Calculated properties

* LuInI4 in C2/m: G0W0@r²SCAN theoretical G0W0 band gap 2.93 eV
* SiO2: α-quartz with 1 B added, and 1 O and 1 Si removed, in charge state −1, structure 019293: r²SCAN ΔE vs. initial structure -4.51 eV
* DyCoSi in Pnma: r²SCAN (remark: 4f moments left out) μ_0M_s 0.00 T, magnitude of the spin polarisation P at the Fermi energy 0.0 %, E(lowest non-FM order) − E(FM) -31 meV per magnetic atom
* CuTcO4 in P-43m: r²SCAN net magnetization 0.00 μB per atom